DFT results

MgLaPd₂Ga (I4̄m2), Si at the Ga position, 1 of 5 replaced by r2SCAN+rVV10 => ΔE_sub 0.08 eV